Calculated properties

Hf₂ZrGa₃Al₆ [Fmmm], (001) biaxial strain, ε = +0.8% | DFT (PBEsol) | DOS within ~0.4 eV of E_F: 0.313 states/eV per atom | strain energy: 2.007 meV/atom | average of the two in-plane principal stresses (tension taken as positive): 2.286 GPa
LaSi₅ [Immm] | r2SCAN meta-GGA | DOS within ~0.4 eV of E_F: 0.423 states/eV per atom | highest zone-center phonon frequency of the computed cell: 405.0 cm-1